| Crystal | Symmetry | Method | Density of states N(E) averaged over approximately EF ± 0.2 eV [states/eV per atom] |
|---|---|---|---|
| W2Mo3 | R-3m | DFT-PBE | 0.778 |